Calculated properties

C8H15N3S in P-1; r2SCAN+rVV10 shifted to the HSE06 gap; onset of direct absorption at 1 per μm: 4.24 eV; calculated onset above band gap: 0.09 eV; onset of direct absorption at 10 per μm: 4.34 eV; direct absorption at 589 nm: 0.00 per μm; efficiency of an ideal solar cell 0.5 μm thick by direct absorption: 0.0 %
Bi2La4Sn in I-42d; r2SCAN+rVV10; states at the Fermi level per eV per atom of its element (La 5d): 1.08; states at the Fermi level per eV per atom of its element (La 4f): 0.10; states at the Fermi level per eV per atom of its element (Sn 5s): 0.008; states at the Fermi level per eV per atom of its element (Sn 5p): 0.17; states at the Fermi level per eV per atom of its element (Bi 6s): 0.009; states at the Fermi level per eV per atom of its element (Bi 6p): 0.13